DFT results

- NiSi₂ (Fm3̄m, #225), randomly distributed H interstitials, mean over directions with stationary atoms, 12.1 defects for every 100 sites of the host lattice: r²SCAN + Kubo-Greenwood on PBEsol geometries (remark: not checked against measurements; many defects may have changed form on relaxing; not fully relaxed) ρ_0 35.0 μΩ cm, specific residual resistivity of the defects ρ_0/c 2.9 μΩ cm per % of sites
- amorphous-phase Ta₅₄Si₃₆C₁₀, melt-and-quench structure, atoms held fixed: PBEsol + Kubo-Greenwood (remark: the same calculation in r2SCAN missed its lab check on glasses; a learned potential made the glass) ρ_res 177 μΩ cm
- amorphous TaC, melt-quenched, atoms at rest: r²SCAN + Kubo-Greenwood on PBEsol geometries (remark: this method missed its lab check on glasses; some light atoms bonded to each other; a learned potential made the glass) ρ_res 220 μΩ cm
- NiAl (Pm3̄m, #221), disorder due to antisite defects, degree of long-range order η = 0.00, 1 for perfect order, 0 for a random alloy, no lattice vibrations, isotropic average: r²SCAN + Kubo-Greenwood on PBEsol geometries (remark: not checked against measurements; the lattice partly rebuilt itself on relaxing; a cell changed shape, which a film might not allow) ρ_0 93.8 μΩ cm
- Al3Nb (I4/mmm), antisite disorder, D022 structure, long-range order parameter 0.89, where 1 is ordered and 0 random, atoms at rest, averaged over directions: LDA + Kubo-Greenwood on PBEsol geometries (remark: not checked against measurements; the true value may be far higher, owing to localization; may be somewhat high, as the method gives the perfect crystal a resistivity too; the host has few or slow carriers, so it may be off severalfold) ρ_0 349 μΩ cm
- amorphous W54Si36N10, melt-quenched, atoms at rest: PBEsol + Kubo-Greenwood (remark: the same calculation in r2SCAN missed its lab check on glasses; a learned potential made the glass) ρ_res 194 μΩ cm
- Co (P6₃/mmc, #194), randomly distributed C interstitials, 6.2 for every 100 sites of the host lattice, starting from ferromagnetic order, stationary atoms, mean over transport directions, conductivities of both spins summed: PBEsol + Kubo-Greenwood (remark: not checked against measurements; spin mixing could raise it; functionals differ widely on it) ρ_0 28.3 μΩ cm, specific residual resistivity of the defects ρ_0/c 4.5 μΩ cm per % of sites
- NiSi (Pnma, #62), disorder due to antisite defects, degree of long-range order η = 0.90, 1 for perfect order, 0 for a random alloy, no lattice vibrations, isotropic average: PBEsol + Kubo-Greenwood (remark: not checked against measurements) ρ_0 59.3 μΩ cm
- amorphous-phase Ru₈₀Al₂₀, melt-and-quench structure, atoms held fixed: PBEsol + Kubo-Greenwood (remark: the same calculation in r2SCAN missed its lab check on glasses; one sample is partly crystalline; a learned potential made the glass) ρ_res 120 μΩ cm
- RuAl (Pm3̄m, #221), randomly located aluminum vacancy defects (V_Al), Al-site fraction 6%, overall site fraction 2.8/100, no phonons, direction-averaged: PBEsol + Kubo-Greenwood (remark: not checked against measurements; run without spin, though such a defect may be magnetic) ρ_0 16.9 μΩ cm, specific residual resistivity of the defects ρ_0/c 6.0 μΩ cm per % of sites
- Cu₃Al (Pmmn, #59), random substitution of copper by aluminum, Cu-site fraction 8%, overall site fraction 6.2/100, no phonons, direction-averaged: PBEsol + Kubo-Greenwood (remark: not checked against measurements) ρ_0 10.3 μΩ cm, specific residual resistivity of the defects ρ_0/c 1.6 μΩ cm per % of sites
- Al₃Li (Pm3̄m, #221), randomly located lithium vacancy defects (V_Li), Li-site fraction 23%, overall site fraction 5.8/100, no phonons, direction-averaged: r²SCAN + Kubo-Greenwood on PBEsol geometries (remark: not checked against measurements; the extrapolation to zero broadening is over 20% unsure) ρ_0 1.3 μΩ cm, specific residual resistivity of the defects ρ_0/c 0.23 μΩ cm per % of sites
- Al2Ti (Cmmm), randomly placed Ti vacancies, 6.2 per 100 lattice sites, or 19% of the Ti sites, atoms at rest, averaged over directions: LDA + Kubo-Greenwood on PBEsol geometries (remark: not checked against measurements) ρ_0 138 μΩ cm, specific residual resistivity of the defects ρ_0/c 22 μΩ cm per % of sites
- W₂N (I4₁/amd, #141), randomly located tungsten vacancy defects (V_W), W-site fraction 9%, overall site fraction 6.2/100, no phonons, direction-averaged: LDA + Kubo-Greenwood on PBEsol geometries (remark: not checked against measurements) ρ_0 130 μΩ cm, specific residual resistivity of the defects ρ_0/c 21 μΩ cm per % of sites
- IrSi (Pnma, #62), randomly located iridium vacancy defects (V_Ir), Ir-site fraction 12%, overall site fraction 6.0/100, no phonons, direction-averaged: LDA + Kubo-Greenwood on PBEsol geometries (remark: not checked against measurements; over 15% unsure, as the sampled cells differ; the true value may be far higher, owing to localization; part may come from the host's own distortion) ρ_0 278 μΩ cm, specific residual resistivity of the defects ρ_0/c 46 μΩ cm per % of sites
- Ru (P6₃/mmc, #194), random substitution of ruthenium by silicon, mean over directions with stationary atoms, 12.0 defects for every 100 sites of the host lattice: r²SCAN + Kubo-Greenwood on PBEsol geometries (remark: not checked against measurements) ρ_0 74.1 μΩ cm, specific residual resistivity of the defects ρ_0/c 6.2 μΩ cm per % of sites
- Ni₂Al₃ (P3̄m1, #164), randomly located aluminum vacancy defects (V_Al), Al-site fraction 5%, overall site fraction 3.0/100, no phonons, direction-averaged: PBEsol + Kubo-Greenwood (remark: not checked against measurements; over 15% unsure, as the sampled cells differ) ρ_0 38.0 μΩ cm, specific residual resistivity of the defects ρ_0/c 13 μΩ cm per % of sites
- Ta2N (P-3m1), randomly placed N vacancies, 6.1 per 100 lattice sites, or 18% of the N sites, atoms at rest, averaged over directions: LDA + Kubo-Greenwood on PBEsol geometries (remark: not checked against measurements; a cell changed shape, which a film might not allow) ρ_0 78.9 μΩ cm, specific residual resistivity of the defects ρ_0/c 13 μΩ cm per % of sites
- Cu (Fm3̄m, #225), randomly distributed N interstitials, mean over directions with stationary atoms, 12.0 defects for every 100 sites of the host lattice: r²SCAN + Kubo-Greenwood on PBEsol geometries (remark: not checked against measurements) ρ_0 134 μΩ cm, specific residual resistivity of the defects ρ_0/c 11 μΩ cm per % of sites
- Ru₂Al₃ (I4/mmm, #139), random substitution of aluminum by ruthenium, Al-site fraction 5%, overall site fraction 3.0/100, no phonons, direction-averaged: PBEsol + Kubo-Greenwood (remark: not checked against measurements; over 15% unsure, as the sampled cells differ; run without spin, though such a defect may be magnetic) ρ_0 117 μΩ cm, specific residual resistivity of the defects ρ_0/c 39 μΩ cm per % of sites
- LiAl (Fd3̄m, #227), disorder due to antisite defects, degree of long-range order η = 0.00, 1 for perfect order, 0 for a random alloy, no lattice vibrations, isotropic average: r²SCAN + Kubo-Greenwood on PBEsol geometries (remark: not checked against measurements; a cell changed shape, which a film might not allow) ρ_0 86.4 μΩ cm
- Al₃Sc (Pm3̄m, #221), randomly distributed O interstitials, mean over directions with stationary atoms, 2.9 defects for every 100 sites of the host lattice: LDA + Kubo-Greenwood on PBEsol geometries (remark: not checked against measurements) ρ_0 43.5 μΩ cm, specific residual resistivity of the defects ρ_0/c 15 μΩ cm per % of sites
- WSi₂ (I4/mmm, #139), disorder due to antisite defects, degree of long-range order η = 0.76, 1 for perfect order, 0 for a random alloy, no lattice vibrations, isotropic average: LDA + Kubo-Greenwood on PBEsol geometries (remark: not checked against measurements; the true value may be far higher, owing to localization; the host has few or slow carriers, so it may be off severalfold; spin-orbit coupling, which is left out, would probably raise it) ρ_0 297 μΩ cm
- ZrSi₂ (Cmcm, #63), randomly located silicon vacancy defects (V_Si), Si-site fraction 9%, overall site fraction 5.9/100, no phonons, direction-averaged: PBEsol + Kubo-Greenwood (remark: not checked against measurements) ρ_0 194 μΩ cm, specific residual resistivity of the defects ρ_0/c 33 μΩ cm per % of sites